Calculated properties

isolated neutral Se–Pb diatomic system, zero of energy at infinitely separated atoms, lowest electronic state obtained | scalar-relativistic ωB97M-V (remark: not checked against measurements; lacks spin-orbit coupling, which matters here) | V(r = 1.1 Å) 152.1 eV | V(r = 1.2 Å) 97.57 eV | V(r = 1.3 Å) 62.98 eV | V(r = 1.4 Å) 40.41 eV | V(r = 1.5 Å) 25.33 eV | V(r = 1.6 Å) 15.13 eV
isolated neutral Zr–In diatomic system, zero of energy at infinitely separated atoms, lowest electronic state obtained | scalar-relativistic Hartree-Fock (remark: not checked against measurements) | V(r = 2.2 Å) 2.173 eV | V(r = 2.4 Å) 0.471 eV | V(r = 2.6 Å) -0.271 eV
Si, Al_Si-Cu_i complex, charge 0, atom: Si with 3 Si at 2.35 to 2.37 Å, 1 Al at 2.47 Å and 1 Cu at 2.66 Å, 2.5 Å from the defect | PBEsol ΔSCF on r2SCAN geometries (remark: such values missed their lab check; one k-point can split like atoms by about 0.3 eV; the frozen core may make Si's shifts 10 to 20% too large) | Si 2p core-electron binding energy shift (ΔCEBE) relative to the pristine lattice -0.28 eV
reaction CH3C(CH3)CH3* → CH3C(CH2)CH3* + H* on Ru/Si-terminated CsCl-type RuSi(110) | optB88-vdW//rev-vdW-DF2 (remark: the same calculation in rev-vdW-DF2 missed its lab check) | E_a from the adsorbed reactant 0.66 eV
the gas-phase dissociative ionization e⁻ + W(C6H6)2 → W(C6H6) + C6H6⁺ + 2 e⁻ | ωB97M-V//ωB97X-D3(BJ) (remark: not checked against measurements; a ground state's spin is unsure) | thermodynamic threshold energy at 0 K 13.18 eV
cymene adsorbed on Ru(10-11), cymene: p-cymene | r2SCAN+rVV10//rev-vdW-DF2 (remark: the same calculation in rev-vdW-DF2 missed its lab check) | adsorption energy ΔE_ads (exothermic negative) -3.46 eV | formation energy with CH4(g) and H2(g) as reference states 6.39 eV
Ta at the coincidence interface of Mo(110) with N-terminated TiN(111), most stable site, one solute atom per 0.98 nm², matched at 14:13 surface cells, rotated by 0.8°, TiN strained by 0.2% and -2.7% | r2SCAN (remark: an idealized interface, with no sites tried inside the TiN) | shortest Ta-N distance from the solute 2.09 Å | shortest Ta-Mo distance from the solute 2.69 Å | Q_Bader(Ta solute) 1.39 e | local magnetic moment of the Ta solute from Hirshfeld analysis 0.00 Bohr magnetons | tantalum solute atomic volume from Voronoi analysis 13.6 Å^3
amorphous Al2O3 with 7.2 OH per nm², reaction MoCl5 → MoCl4* + Cl* at a full inhibitor layer of pivalic acid (bound by tBuCOOH + OH* → C5H9O2* + H2O; 3.6 per nm²), less one molecule per cell,, 1.11 nm² cell, gas at 10 Pa | transition-state theory on HSE06-D3(BJ)//r2SCAN+rVV10 (remark: not checked against measurements; a surface atom is drawn up, over an unknown barrier; from a constrained structure, not a true saddle; in the adsorbed product the ligand only bridges to the surface; one patch of a glass that a learned potential made; other bonds change too; the constraint may raise the top; the slab has a lower form; with estimated vibrations) | log10 of the net turnover frequency in s⁻¹ at 250 °C, neglecting competing reactions -1.5 | log10 of the net turnover frequency in s⁻¹ at 400 °C, neglecting competing reactions -1.7 | log10 of the net turnover frequency in s⁻¹ at 550 °C, neglecting competing reactions -1.8
a-InGaZnO4 obtained at a quenching rate of 3 K ps⁻¹, In atom (with a share of the trapped electrons; neighbours O at 2.13, 2.23, 2.38 and 2.46 Å; nearest metal Ga at 3.14 Å; 3.99 Å from the defect) at interstitial H (charge -1; as a hydroxyl; nearest metals Zn at 2.4 Å, Ga at 2.5 Å, In at 2.6 Å, In at 2.7 Å and Zn at 3.0 Å) | r2SCAN (remark: such values missed their lab check, which had only other elements; a learned potential made the glass; it may ionize in a larger cell; metals trap two of the electrons, and in HSE06 such forms are almost never as stable as charge +1; includes a lasting rearrangement of the glass) | indium-115 quadrupolar coupling C_Q -222 MHz | asymmetry parameter of the nuclear quadrupole interaction 0.81
HfO2(-111) (monoclinic, clean surface), intact adsorbed SiMe2(NMe2)2, at a coverage of 0.76/nm² | r2SCAN on r2SCAN+rVV10 geometries (remark: at best metastable, as a reacted form is lower) | adsorption-induced vacuum level shift ΔE_vac (relative to the surface without adsorbate) -1.12 eV
atom of sulfur replacing scandium at the coincidence interface joining the (111) face of Al3Sc to the (0001) face of ruthenium, replacing scandium 0.6 Å away from the interface, one solute atom every 0.87 nm², ruthenium strained 2.7% and 2.7% to fit a 3:13 ratio of surface cells at 16.1° rotation | r2SCAN (remark: not checked against measurements; an idealized interface, with no sites tried inside the Ru) | impurity segregation energy with respect to a substitutional lattice site in bulk Al3Sc (negative if bound) -1.03 eV
N_O in amorphous In-Ga-Zn-O (In:Ga:Zn = 5:1:3), where the host O had one 1.85 Å bond to Ga and two bonds to Zn of 1.94 and 1.95 Å | HSE06 (relaxed in HSE06) (remark: a learned potential made the glass; not checked against measurements, and a related check on crystals missed; one site in one model) | O vacancy filling energy relative to ½N2 (q = 0 empty, q = -1 filled, E_F at the CBM, negative if exothermic) -0.41 eV | O vacancy filling energy relative to ½N2 (q = +2 empty, q = -1 filled, E_F at the CBM, negative if exothermic) -0.23 eV
AlN, Re_Al defect, with 1 × 10²⁰ cm⁻³ of charge-neutral defects | r2SCAN + T-matrix and Boltzmann transport (remark: this method missed its lab check) | average phonon-defect scattering rate at 2 THz due to the mass difference only 7.4 ns⁻¹ | average phonon-defect scattering rate at 3 THz due to the mass difference only 130 ns⁻¹ | average phonon-defect scattering rate at 4 THz due to the mass difference only 550 ns⁻¹ | average phonon-defect scattering rate at 6 THz due to the mass difference only 88 ns⁻¹ | average phonon-defect scattering rate at 8 THz due to the mass difference only 56 ns⁻¹ | average phonon-defect scattering rate at 12 THz due to the mass difference only 76 ns⁻¹
a parallel bilayer of WS2 in AbA BcB stacking, sites lettered from the bottom, anions in capitals, doped by two symmetric gates, carriers at 300 K, atoms held fixed | r2SCAN+rVV10 (remark: not checked against measurements) | carrier density in layer 1 from the bottom normalized to the total of 0.3×10¹³ electrons/cm² 0.74 | carrier density in layer 2 from the bottom normalized to the total of 0.3×10¹³ electrons/cm² 0.26 | carrier density in layer 1 from the bottom normalized to the total of 1×10¹³ electrons/cm² 0.63 | carrier density in layer 2 from the bottom normalized to the total of 1×10¹³ electrons/cm² 0.37 | carrier density in layer 1 from the bottom normalized to the total of 3×10¹³ electrons/cm² 0.56 | carrier density in layer 2 from the bottom normalized to the total of 3×10¹³ electrons/cm² 0.44
CH3 adsorbed on Si-terminated tetragonal MoSi2(112) | detailed balance with unit sticking on RPBE//rev-vdW-DF2 (remark: the same calculation in rev-vdW-DF2 missed its lab check on binding energies) | log10 k_des (s⁻¹) at 200 °C -8.9 | log10 k_des (s⁻¹) at 300 °C -4.6 | log10 k_des (s⁻¹) at 400 °C -1.5
isolated neutral Mn–La diatomic system, projectile: La, target: Mn at rest, energy: lab frame, scattering: classical, potential: repulsive part, state: lowest found | scalar-relativistic r2SCAN (remark: not checked against measurements) | nuclear stopping cross-section ε_n at an incident energy of 353 eV 577 eV Å² | nuclear stopping cross-section ε_n at an incident energy of 1059 eV 1140 eV Å² | nuclear stopping cross-section ε_n at an incident energy of 3528 eV 2140 eV Å² | nuclear stopping cross-section ε_n at an incident energy of 10585 eV 3410 eV Å²
Th impurity at the Σ5 (310)[001] symmetric tilt grain boundary in face-centered cubic Ir, segregation site: most open Ir, boundary area per solute atom = 0.94 nm² | r2SCAN (remark: this method missed its lab check) | E_seg vs. substitutional solute in bulk Ir (E_seg < 0: segregation favored) -3.96 eV
OSG network (SiCOH) of composition Si27C18O45H54 with 1.5 silicon atoms per CH3 group, reaction Si-O + H2 → Si-H + H-O of one molecule with one Si-O bond, at the top of the reaction barrier for one typical 1.61 Å bond, first shell of attacked Si: 4 O, of departing O: 2 Si, starting angle at O 145° | r2SCAN+rVV10 (remark: the glass is a bond-switching model) | imaginary frequency (rest of the glass fixed) 721 1/cm | internuclear distance r between the attacked silicon and the leaving oxygen 1.85 Å | Si–H distance (attacked atom to the molecule's attacking atom) 1.67 Å | distance d(H–H) between the molecule's attacking atom and the atom being transferred 1.21 Å | O(leaving)–H(transferred) distance 1.08 Å
surface reaction Mo(NH3)(OH)(ads) → Mo(NH3)(ads) + OH(ads) on Mo/N-terminated β-Mo2N(001) | harmonic transition-state theory on optB88-vdW//rev-vdW-DF2 (remark: the same calculation in rev-vdW-DF2 missed its lab check on barriers) | log10 of the forward rate constant in s⁻¹ at 200 °C 5.4 | log10 of the forward rate constant in s⁻¹ at 300 °C 6.8 | log10 of the forward rate constant in s⁻¹ at 400 °C 7.8 | log10 k_b (s⁻¹ per site, unit coverages) at 300 °C 10.0
amorphous multicomponent oxide with In, Ga and Zn cations in a mole ratio of 3:1:1, O atom (bonded to 2 In and 1 Ga at 1.82 to 2.18 Å), defect-free, melt-quenched sample 3 | HSE06 on r2SCAN geometries (remark: such values missed their lab check; a learned potential made the glass) | nuclear quadrupole coupling constant C_Q of ¹⁷O 3.75 MHz
Rh(CH3C(O)CHC(CH2)O) adsorbed on Si-terminated MnP-type RhSi(011) (axes b < a < c) | rev-vdW-DF2 (remark: this method missed its lab check) | ΔE_f [Rh(s), CH4(g), H2O(g), H2(g) reference] 4.44 eV
(2,4-dimethylpentadienyl)(ethylcyclopentadienyl)ruthenium adsorbed on TiN(111), with a full layer of O in the places of the next N, undissociated, 1.08 molecules/nm² | vdW-DF2 (remark: an idealized termination; a bond of the surface opens) | shortest Ru_ads–Ti_surf bond distance 2.85 Å
gas-phase electron–ZrCl2(NH2) collision process yielding the ZrCl(NH2)⁺ fragment ion, a neutral Cl atom and 2 free electrons | r2SCAN-D4//ωB97X-D3(BJ) (remark: not checked against measurements) | thermodynamic threshold energy at 0 K 11.97 eV
gas-phase dissociation GaMe2(CH2SiMe3) → GaMe(CH2SiMe3) + CH3 | B2GP-PLYP-D3(BJ)//ωB97X-D3(BJ) (remark: not checked against measurements) | bond strength (BDE, 0 K) 3.19 eV
hydrogen-free silicon oxycarbide glass with 9 atomic percent carbon (simulated as Si42C10O64), reaction Si-O + NH3 → Si-NH2 + H-O of one molecule with one Si-O bond, at the top of the reaction barrier for one typical 1.61 Å bond, first shell of attacked Si: 4 O, of departing O: 2 Si, starting angle at O 129° | r2SCAN+rVV10 (remark: the glass is a bond-switching model; the attacked bond doesn't fully break) | Bader charge on Si at the site of attack 3.24 e | partial charge (Bader) on the leaving O -1.50 e | q_Bader(N of the molecule) -1.56 e | Bader charge on the transferred H atom 0.62 e
Yb-doped m-ZrO2 (P21/c), 18.8 cat% Yb, with 4.69% compensating O vacancies, unstressed, disorder represented by a single Zr26Yb6O61 quasirandom cell | r2SCAN+rVV10 (remark: the monoclinic phase is strongly distorted) | calculated density 6.409 g/cm^3 | effective IR-active phonon frequency 324 1/cm
[Hg(C3H4N2)(OH)(H2O)2]⁺(aq), seesaw, singlet, ligand bound by 1 ring N, protonated at ring N; ligand, in any protonation state: pyrazole | ωB97M-V/SMD//B3LYP-D4 with 12 explicit outer waters (remark: a structure keeps a stray imaginary mode) | total charge on the outer waters from IAO population analysis 0.15 e
the reaction CH3CCH2* → CH2CCH2* + H* on Al/Rh-terminated RhAl(110) | rev-vdW-DF2 (remark: this method missed its lab check) | E_a from the adsorbed reactant 0.44 eV
gas-phase reaction B(NEtMe)3 + NH3 → B(NH2)(NEtMe)2 + HNEtMe | PBE0-D3(BJ) | absolute value of the TS imaginary frequency 1444 1/cm | internuclear distance of the partially broken N-H bond in the activated complex 1.258 Å | internuclear distance of the partially broken B-N bond in the activated complex 1.660 Å | d(N-H) of the forming bond in the transition state 1.339 Å | d(B-N) of the forming bond in the transition state 1.634 Å
HfNiSi [No. 62], crystal structure from r2SCAN, cell edges b, a, c in order of increasing length | PBEsol | areal ballistic conductance for transport normal to the (111) plane 0.0776 ×10¹⁵ S/m²
asymmetric 50.1° grain boundary (2 -3 0)/(-2 8 -7) (Σ39) in L12 Al3Sc | RPBE (remark: not checked against measurements) | grain-boundary energy γ_GB 0.99 J m⁻²
a single Rh adatom on Rh(111) under 1.5% of biaxial tension | PBEsol (remark: not checked against measurements; functionals disagree on its spin) | E_a for hopping along the fast-diffusion direction 0.196 eV